Simulation summary

According to r²SCAN, a tetragonal Pd₄Ti(001) slab in I4/m (slab thickness = 3.8 Å) has a surface energy of 1.78 J/m2.
At the HSE06 level, a trigonal Zn₂MgP₂(11-20) slab in P-3m1 (slab thickness = 3.9 Å) shows a surface energy of 0.70 J/m2.
According to PBEsol+D3, a tetragonal ZnCu₂Au(100) slab in I4/mmm (slab thickness = 7.5 Å) (remark: doubtful: it includes the strain energy of another functional's geometry) has a surface energy of 2.11 J/m2.
According to r²SCAN+SOC, a hexagonal Cu₃Zr(10-10) slab in P6₃/mmc (slab thickness = 9.7 Å) (remark: doubtful: it includes the strain energy of another functional's geometry) has a surface energy of 1.53 J/m2.
According to PBEsol, a tetragonal Al₅Rh₄Nb(110) slab in P4/mmm (slab thickness = 6.3 Å) has a surface energy of 2.13 J/m2.
According to HSE06, the (10-11) surface of Cu2Ni3Ge2 in R-3m (10.1 Å film) (remark: doubtful: it includes the strain energy of another functional's geometry) has a surface energy of 1.94 J/m2.
At the LDA level, a tetragonal VBa₂O₄(001) slab in I4/mmm (slab thickness = 19.9 Å) (remark: doubtful) shows a surface energy of 0.57 J/m2.
At the r²SCAN level, a rutile vanadium dioxide(101) slab (slab thickness = 9.5 Å) shows a surface energy of 0.97 J/m2.
At the HSE06 level, a monoclinic AlZn₃Ca₂(010) slab in Cm (slab thickness = 6.7 Å) (remark: doubtful: it includes the strain energy of another functional's geometry) shows a surface energy of 0.97 J/m2.
At the r²SCAN level, an AlCu₂Mn Heusler alloy(110) slab (slab thickness = 6.2 Å) shows a surface energy of 1.58 J/m2.
At the MACE-MPA-0 (machine-learned potential) level, the (001) face of orthorhombic hafnium monoboride (HfB) in Cmcm (slab thickness = 8.0 Å) shows a surface energy of 2.51 J/m2.
At the r²SCAN+rVV10 level, the (100) surface of Y5CS5 in C2/m (17.2 Å film) (remark: doubtful: it includes the strain energy of another functional's geometry) shows a surface energy of 1.54 J/m2.
At the HSE06 level, a tetragonal AlIn₄P₅(100) slab in I-4m2 (slab thickness = 4.1 Å) shows a surface energy of 0.58 J/m2.
At the PBEsol level, the (100) surface of Ca8RhAg2 in C2/m (8.7 Å film) shows a surface energy of 0.66 J/m2.
According to r²SCAN+SOC, a hexagonal Al₃AuLa₃Si₂(10-10) slab in P-62m (slab thickness = 18.7 Å) (remark: doubtful: it includes the strain energy of another functional's geometry) has a surface energy of 0.90 J/m2.
According to PET-MAD-S 1.6 (machine-learned potential), the (001) surface of Au8AgIn2 in Immm (5.9 Å film) has a surface energy of 0.91 J/m2.
According to HSE06, a rhombohedral AuMgBa₂(11-20) slab in R3m (slab thickness = 4.7 Å) (remark: doubtful: it includes the strain energy of another functional's geometry) has a surface energy of 0.37 J/m2.
According to r²SCAN, a monoclinic Zn₂Fr₂Te₃(010) slab in C2/m (slab thickness = 8.9 Å) (remark: doubtful: the cells may differ in a second way, such as a distortion that only some of them made, so their differences needn't come from the stated change) has a surface energy of 0.13 J/m2.
According to MACE-MPA-0 (machine-learned potential), a barytocalcite CaBaC₂O₆(010) slab (slab thickness = 7.8 Å) has a surface energy of 0.85 J/m2.
According to HSEsol, a tetragonal SnCs₂Cl₂At₂(100) slab in I4/mmm (slab thickness = 13.9 Å) (remark: doubtful: it includes the strain energy of another functional's geometry) has a surface energy of 0.14 J/m2.
At the r²SCAN+SOC level, the (11-20) face of rhombohedral silver gallium telluride (AgGaTe₂) in R3m (slab thickness = 6.7 Å) shows a surface energy of 0.19 J/m2.
At the PBEsol level, a tetragonal GaNi₂V(100) slab in I4/mmm (slab thickness = 5.9 Å) shows a surface energy of 2.16 J/m2.
At the r²SCAN level, a tetragonal Pt₃RhNb₄(110) slab in P4/mmm (slab thickness = 7.9 Å) shows a surface energy of 2.59 J/m2.
According to r²SCAN+rVV10, a tetragonal Ni₆SiS₂(100) slab in I4mm (slab thickness = 6.9 Å) has a surface energy of 1.57 J/m2.